First-principles data

| compound | symmetry | functional | Drude plasma energy ħΩ_p [eV] | rms Fermi velocity ⟨v_F²⟩^(1/2) [×10⁵ m/s] | ρλ [×10⁻¹⁶ Ω m²] | minimum plasma frequency [eV] | plasma frequency along the direction where it is highest [eV] | resistivity–mean free path product along the best axis [×10⁻¹⁶ Ω m²] |
|---|---|---|---|---|---|---|---|---|
| ZrPd$_9$In$_2$ | No. 123 | DFT-r2SCAN | 3.61 | 4.15 | 18.7 | 2.41 | 4.07 | 15.7 |
| LaRhGe$_2$ | No. 63 | DFT-r2SCAN | 4.59 | 6.21 | 15.1 | 2.52 | 5.63 | 10.1 |
| Sc$_6$Pd$_5$Ge | No. 71 | DFT-r2SCAN | 4.38 | 4.76 | 13.1 | 4.07 | 4.66 | 11.7 |
| Ti$_8$Pt$_3$Ag | No. 123 | DFT-r2SCAN | 4.12 | 4.46 | 13.5 | 2.20 | 4.80 | 10.0 |
| Hf$_2$Ni$_3$AgAl$_2$ | No. 156 | DFT-r2SCAN | 3.40 | 5.23 | 23.1 | 1.24 | 4.08 | 16.3 |
| Bi2AuSe2 | P21/m | r2SCAN+rVV10 | 2.23 | 5.16 | 55.4 | 1.29 | 3.36 | 25.1 |
| La$_2$AlGe$_2$ | No. 12 | DFT-r2SCAN | 2.01 | 3.58 | 46.8 | 1.81 | 2.27 | 37.0 |
| LaYGe$_3$ | No. 63 | DFT-r2SCAN | 3.02 | 3.61 | 22.9 | 2.52 | 3.63 | 16.7 |
| LaPd$_6$Al$_{12}$ | No. 166 | DFT-r2SCAN | 2.83 | 4.01 | 27.5 | 2.80 | 2.88 | 27.2 |
| ScHfCo$_2$ | No. 123 | DFT-r2SCAN | 4.94 | 6.32 | 12.9 | 4.88 | 4.97 | 12.7 |
| Rh$_2$Al$_8$Si | No. 12 | DFT-r2SCAN | 4.44 | 7.16 | 19.6 | 4.14 | 4.84 | 16.8 |
| Y$_3$PtIn$_3$Ge$_2$ | No. 189 | DFT-r2SCAN | 3.32 | 4.65 | 22.0 | 3.00 | 3.47 | 20.7 |
| La6Zn5Ge | Cmmm | DFT-r2SCAN | 2.64 | 2.76 | 22.5 | 2.36 | 2.84 | 20.2 |
| La$_2$Pt$_4$Ga$_5$ | No. 69 | DFT-r2SCAN | 3.75 | 5.72 | 21.4 | 2.39 | 4.33 | 16.9 |
| Ti$_6$VBi | No. 38 | DFT-r2SCAN | 1.20 | 1.32 | 50.7 | 1.15 | 1.27 | 45.7 |
| HfSnSb | No. 129 | DFT-r2SCAN | 4.66 | 7.19 | 17.7 | 2.60 | 5.41 | 13.3 |